RPBE run on fcc Cu Σ5(210)[001] STGB (Mn on a host site at the boundary), one Mn atom per 0.14 nm² of GB area, tension normal to the GB at 0 K, lateral lattice parameters fixed, 30-site bicrystal, minimum width 3.6 Å, GB spacing 12 Å (remark: not checked against measurements; usually a few % past an instability) finished: ideal tensile strength (maximum normal stress) = 15.0 GPa
RPBE run on perfect crystal of hcp Ru, ideal tension perpendicular to (10-15), 0 K, in-plane lattice held, zero shear strain, minimum-size cell with no slip freedom (remark: not checked against measurements) finished: ideal tensile strength (maximum normal stress) = 37.7 GPa
RPBE run on Ge [Fd-3m], ordered alloy with Sb on 1 of 16 Ge sites, neutral Ge15Sb cell of symmetry R3m, in tension along [111], other stresses relaxed (remark: not checked against measurements; earlier instabilities weren't tested) finished: ideal tensile strength (ITS, first local maximum in true stress) = 9.24 GPa, engineering strain at the peak of the tensile stress–strain curve = 17.5 %, change in ideal tensile strength relative to the pure host = -15.2 %
RPBE run on W [Im-3m], ordered alloy with Mo on 1 of 16 W sites, neutral W15Mo cell of symmetry Pm-3m, in tension along [100], other stresses relaxed (remark: not checked against measurements; earlier instabilities weren't tested) finished: ideal tensile strength (ITS, first local maximum in true stress) = 27.4 GPa, engineering strain at the peak of the tensile stress–strain curve = 15 %